According to WC, Sr2Mg2ZnHg3Si4 in Cm, no. 8 has a mean atomic volume of 21.3 A^3/atom.